Pb2Sb2Te4S in P-3m1, temperature: 600, bands: hse06 | Boltzmann transport at a constant relaxation time (r2SCAN's bands fitted to HSE06's, without spin-orbit coupling) | Seebeck coefficient α (no doping, 600 K): -64 uV/K
TlBiSe2 in R-3m, temperature: 600, bands: hse06 | Boltzmann transport at a constant relaxation time (r2SCAN's bands fitted to HSE06's, with spin-orbit coupling) | Seebeck coefficient α (no doping, 600 K): -24 uV/K